First-principles data

We ran CCSD(T)//ωB97X-D3(BJ) on the electron-induced cleavage of a free AlCl3(NH3) molecule into neutral AlCl3, the NH3⁺ fragment ion and 2 outgoing electrons (remark: not checked against measurements) and found that its thermochemical threshold energy at 0 K is 11.71 eV.
We ran PBE0-D3(BJ)/SMD//B3LYP-D4 with 12 explicit outer waters on the solution equilibrium [Ru(H2O)6]^3+ + C6H4NO2^- <=> [Ru(C6H4NO2)(H2O)4]^2+ + 2 H2O with water as the solvent (ligand, in any protonation state: picolinate) (remark: the same calculation in ωB97M-V/SMD missed its lab check; the method's mean absolute error on like measurements is 2.2 log units) and found that its log10 of the binding constant at 25 °C is 16.9.
We ran rev-vdW-DF2 on Ge on Sn's site in free-standing monolayer SnO (remark: not checked against measurements) and found that its formation energy when neutral (from diamond-structure Ge and α-Sn) is 0.38 eV.
When an O atom (bonded to 1 Ga and 3 Zn; 3.19 Å from the defect) at interstitial H (charge -1; as H on metal; nearest metals Zn at 1.7 Å, In at 2.1 Å, Zn at 2.3 Å, Ga at 2.6 Å and In at 3.2 Å) in amorphous multicomponent oxide with In, Ga and Zn cations in a mole ratio of 1:1:2 is calculated with HSE06 on r2SCAN geometries (remark: such values missed their lab check; a learned potential made the glass; usually not the lowest form at this charge; the sign means little, as η is near 1), the quadrupole coupling C_Q of ¹⁷O is -1.66 MHz.
We ran PBEsol on a 5-atom Al cluster on bare Si(100), with buckled dimers (p(2×2)) (lowest form found, unreacted with the surface) (remark: the same calculation in r2SCAN+rVV10 missed its lab check; the flat form isn't level) and found that its binding energy per atom against isolated adatoms (positive if bound) is 0.48 eV, its energy to detach one atom as an isolated adatom is 1.20 eV, its energy per atom relative to the bulk metal is -0.03 eV, its binding energy per atom against free atoms (positive if bound) is 3.84 eV and its energy to split into adsorbed clusters of 3 and 2 atoms is 0.23 eV.
We ran RPBE on InSb (F-43m) (tensile loading in the [111] direction, uniaxial stress state) and found that its true tensile stress (at 1% tensile strain) is 0.57 GPa, its true tensile stress (at 2.5% tensile strain) is 1.42 GPa, its true tensile stress (at 5% tensile strain) is 2.74 GPa, its true tensile stress (at 7.5% tensile strain) is 3.87 GPa, its true tensile stress (at 10% tensile strain) is 4.81 GPa and its true tensile stress (at 12.5% tensile strain) is 5.44 GPa.
When the gas-phase dissociation GeCl2(NMe3)⁺ → GeCl(NMe3)⁺ + Cl is calculated with ωB97M-V//ωB97X-D3(BJ) (remark: not checked against measurements), the dissociation energy at 0 K is 1.91 eV.
We ran rev-vdW-DF2 on MoO2Cl2 adsorbed on Si-terminated tetragonal MoSi2(112) precovered with 7.3 O per nm² (1.24 nm² cell) (remark: this method missed its lab check on clean surfaces; the surface itself rearranges; an adsorbed state may be short-lived; it may split as it lands; the layer has a lower arrangement that the search missed; may include a further rebuilding of the surface) and found that its adsorption energy (negative if bound) is -3.31 eV.
When a Mo atom (in Cl3H3MoN2; bonded to N and 3 Cl, and to N of the surface) of the adsorbed product of the step N-MoCl4* + N2H4 → N-MoCl3(NHNH2)* + HCl (earlier: MoCl5 binds at N-H and loses Cl as HCl) on β-Si3N4(0001) slab terminated by 6.0 NH2 and 6.0 NH per square nanometer of surface (θ = 0.67 nm⁻²) is calculated with r2SCAN+rVV10 (remark: the product may have lower forms), the bond length Mo-N is 1.95 Å, the shortest bond length Mo-Cl is 2.37 Å, the longest bond length Mo-Cl is 2.39 Å, the bond length Mo-N (to the surface) is 1.76 Å and the height above the adsorbate-free surface's top heavy atom is 1.7 Å.
When the gas-phase addition MoO2I2 + HCHO → Mo(HCOO)(OH)I2 is calculated with transition-state theory with Eckart tunneling on PW6B95-D3(BJ)//ωB97X-D3(BJ) (remark: not checked against measurements; needs a change of spin, so may be far slower; may be far slower at low pressure; a path in another spin may be far faster), the log10 of the rate constant in cm³ molecule⁻¹ s⁻¹ (100 °C, singlet path, high-pressure limit) is -42.1, the log10 of the rate constant in cm³ molecule⁻¹ s⁻¹ (200 °C, singlet path, high-pressure limit) is -36.9, the log10 of the rate constant in cm³ molecule⁻¹ s⁻¹ (300 °C, singlet path, high-pressure limit) is -33.3 and the log10 of the rate constant in cm³ molecule⁻¹ s⁻¹ (400 °C, singlet path, high-pressure limit) is -30.7.
We ran LAK ΔSCF on r2SCAN geometries on a Si atom (bonded to 3 O at 1.60 to 1.61 Å and 1 F at 1.63 Å; bonded to the added F; 3.6 Å into the amorphous SiO2 from the electrode's outer plane) at F on O's site (2.1 Å into the amorphous SiO2 from the electrode's outer plane) in a stack of TiN(001)/a-HfO2/a-SiO2/TiN(001) with 1.7 nm⁻² of excess O (remark: atoms' shifts narrowly missed their lab check; one small model of the interface; the shift's zero is unsure by a few tenths of an eV; the frozen core made Si's shifts 12% too large in test molecules) and found that its core-level Si 2p binding-energy shift (relative to the mean line 3 to 5.5 Å from the metal in the amorphous SiO2 without the defect) is 0.92 eV.
When an In atom (bonded to 5 O; to 6 O without the defect; 2.35 Å from the defect) at an O vacancy (charge 0; the missing O was bonded to 2 In, 1 Ga and 1 Zn; nearest metals In at 2.1 Å, Zn at 2.2 Å, In at 2.3 Å, Ga at 2.4 Å and Zn at 3.3 Å) in amorphous InGaZnO4 is calculated with r2SCAN (remark: not checked against measurements; a learned potential made the glass; with the core hole its sign may differ), the initial-state In 1s binding-energy shift (relative to its element's mean in the defect-free film) is 0.41 eV and the initial-state In 1s binding-energy shift (relative to the same atom without the defect) is 0.40 eV.
We ran r2SCAN-D4//ωB97X-D3(BJ) on the gas-phase dissociative ionization e⁻ + Rh(EtCp)2 → Rh(EtCp)⁺ + EtCp + 2 e⁻ (remark: not checked against measurements) and found that its thermochemical threshold energy at 0 K is 10.04 eV.
We ran optB86b-vdW on r2SCAN geometries on Al migration by the vacancy mechanism in W (Pm-3n) (on W's site, paired with a vacancy of W) (remark: not checked against measurements) and found that its migration barrier (along [010]) is 2.65 eV, its upper bound on the migration barrier (in all three dimensions) is 2.65 eV, its top of the highest hop in which the guest moves (above the lowest guest-vacancy pair) is 2.21 eV and its solute-vacancy binding energy (positive if they attract) is 0.08 eV.
When NH2 adsorbed on Ir(111) precovered with 1.9 (MeCp) per nm² (1.61 nm² cell) is calculated with rev-vdW-DF2, the shortest bond from adsorbate N to surface Ir is 2.10 Å and the N-H bond length within the adsorbate is 1.02 Å.
We ran r2SCAN ΔSCF on r2SCAN+rVV10 geometries on a C atom (in CH3Al; bonded to 3 H and Al) of the adsorbed product of the step AlMe2* → AlMe* + Me* (earlier: AlMe3 monomer dissociates at its bond to Me) on pristine Mo(110) (θ = 0.89 nm⁻²) (remark: not checked against measurements; the product may have lower forms; a charge-transfer final state, so the main line may lie higher) and found that its core-level C 1s binding-energy shift (relative to C bonded to 3 H and Al in gaseous AlMe3, after adding the adsorbate-free surface's work function) is -1.28 eV and its final-state (screening) part of the C 1s shift (relative to C bonded to 3 H and Al in gaseous AlMe3, after adding the adsorbate-free surface's work function) is -2.11 eV.
We ran rev-vdW-DF2 with HSE06 band edges on Mo_{Al} in alpha-AlF3 (chemical potentials referenced to the elemental phases) (remark: not checked against measurements) and found that its formation energy with Fermi level in mid gap is 6.07 eV and its most stable charge with Fermi level in mid gap is 0.00 e.
When the aqueous-phase ligand substitution step [Pd(H2O)4]²⁺ + NH2OH ⇄ [Pd(NH2OH)(H2O)3]²⁺ + H2O (ligand, in any protonation state: hydroxylamine) is calculated with ωB97M-V/SMD//B3LYP-D4 with 12 explicit outer waters (remark: this method missed its lab check; the method's mean absolute error on like measurements is 1.8 log units; a structure keeps a stray imaginary mode), the log10 of the binding constant at 25 °C is 9.9 and the standard Gibbs energy of reaction at 25 °C is -56.4 kJ/mol.
We ran r2SCAN+rVV10 on the reaction N-H* + SiMe3(NMe2) → N-SiMe3* + HNMe2 (SiMe3(NMe2) = (dimethylamino)trimethylsilane) on a-Si2N2O surface with 1.7 NH2 nm⁻², 3.4 OH nm⁻² and 3.4 NH nm⁻² (cell footprint 1.18 nm²) (remark: its edge-sharing tetrahedra may be unusually reactive; one patch of a glass that a learned potential made; the slab has a lower form) and found that its length of the new Si-N bond in the product is 1.77 Å.
We ran rev-vdW-DF2 on r2SCAN+rVV10 geometries on the reaction Si-H + HF → Si-F + H2 of one molecule with one Si-H bond in hydrogenated amorphous silicon nitride (a-SiN:H, 20 at.% H, Si44N62H26 supercell) (scissile bond 1.48 Å, one site picked for a low-lying TS, Si reaction center bound to H (1.48 Å), N (1.69 Å), N (1.72 Å) and N (1.78 Å), departing H bound to 1 Si) (remark: barely checked against measurements; the glass is a bond-switching model; other bonds change too; probably about 0.2 eV too low, to judge by coupled cluster on molecules) and found that its transition-state energy (relative to the free gas and the empty glass) is 0.54 eV and its activation barrier (from the molecule's lowest state beside the bond) is 1.37 eV.
When the gas-phase reaction Zn(NH2)2 → Zn(NH2) + NH2 is calculated with ωB97M(2)//PBE0-D3(BJ) (remark: not checked against measurements), the bond dissociation enthalpy at 298 K is 363.2 kJ/mol.
When the F_{i}–O_{N} complex in wurtzite GaN (P63mc) (defect charge of 0) is calculated with r2SCAN (remark: such values missed their lab check), the initial-state N 1s binding-energy shift from the perfect crystal (mean over 2 atoms 2.7 Å from the defect's centre) is -0.18 eV, the initial-state N 1s binding-energy shift from the perfect crystal (mean over 2 atoms 3.0 Å from the defect's centre) is -0.27 eV, the initial-state N 1s binding-energy shift from the perfect crystal (one atom 3.4 Å from the defect's centre) is 0.33 eV, the initial-state N 1s binding-energy shift from the perfect crystal (one atom 3.8 Å from the defect's centre) is -0.18 eV and the initial-state N 1s binding-energy shift from the perfect crystal (one atom 3.9 Å from the defect's centre) is -0.10 eV.
When the gas-phase electron-impact dissociative ionization e + RhF2(OH) → RhF(OH)⁺ + F + 2e is calculated with ωB97M-V//ωB97X-D3(BJ) (remark: not checked against measurements), the thermochemical threshold energy at 0 K is 12.75 eV.
We ran r2SCAN+rVV10 on one CH4 molecule in amorphous carbon hydrogenated to 36 at.% H (model composition C96H54) (lowest-energy solute site in one amorphous cell, centred 2.63 Å from the nearest atom of the solute-free host, minimum solute–host separation r(H–H) = 2.10 Å) (remark: not checked against measurements; the glass is a bond-switching model) and found that its solution energy (from the free gas, negative if bound) is -0.31 eV and its zero-point correction to the solution energy is 0.05 eV.